Calculated properties

compound; symmetry; functional; result
ErAl; Pbcm, no. 57; DFT-r2SCAN; "Er 5d electron count per atom (filled states) 2.1; EF-referenced center of mass of the occupied Er 5d partial DOS -1.73 eV; Al 3p electron count per atom (filled states) 2.3; EF-referenced center of mass of the occupied Al 3p partial DOS -2.43 eV"
NiFe5O8; C2/m, no. 12; r²SCAN+U; "hole effective mass at 10° from the a* axis 1.8 mₑ; hole effective mass along [010] 4.7 mₑ; valence-band hole effective mass at an angle of 10° to c 4.9 mₑ"